Simulation summary

Compound; Case; Theory; Remark; Quadrupole coupling C_Q of ¹¹⁵In [MHz]
InGaZnO4 (amorphous, quench rate = 270 K/ps); In atom (bonded to 6 O at 2.07 to 2.62 Å), defect-free, quenched sample 4; r2SCAN with semicore states; "such values missed their lab check, which had only other elements; a learned potential made the glass"; 323